Calculated properties

According to MACE-MPA-0 (machine-learned potential), CuIn2 (No. 140) (pressurized to 20 GPa) has an enthalpy relative to the Fm-3m structure of -157.2 meV/atom.

According to revTPSS, AlFe3 (No. 221) (pressurized to 12 GPa) (remark: doubtful: it includes the strain energy of another functional's geometry) has an enthalpy relative to the Fm-3m structure of 12.89 meV/atom.

According to TPSS, SnZrPb2O6 (No. 99) (pressurized to 7.5 GPa) (remark: doubtful: it includes the strain energy of another functional's geometry) has an enthalpy relative to the Fm-3m structure of -8.30 meV/atom.